Ge2Ga2O5 in P-3m1 by rVV10 => hole conductivity effective mass (directional harmonic mean) 1.011 m₀
K2MnPI in Ima2, +1% equibiaxial strain in (100) by DFT-PBE (remark: not the ground state; doubtful) => hole conductivity effective mass (directional harmonic mean) 2.456 m₀
BAl5N5P in P3m1, +0.8% uniaxial strain along [0001] by DFT-PBEsol => hole conductivity effective mass (directional harmonic mean) 0.391 m₀
InGaAl2O6 in Cm by DFT (LDA) => hole conductivity effective mass (directional harmonic mean) 2.761 m₀
SnSi2O6 in C222 by DFT-PBE (remark: doubtful) => hole conductivity effective mass (directional harmonic mean) 1.884 m₀
Mg2SnSiO6 in R3 by DFT-r2SCAN (remark: doubtful) => hole conductivity effective mass (directional harmonic mean) 2.056 m₀
Pb2SSe in Amm2 by DFT (LDA) => hole conductivity effective mass (directional harmonic mean) 0.206 m₀
BaAlGeH in P3m1 by DFT-PBEsol => hole conductivity effective mass (directional harmonic mean) 0.610 m₀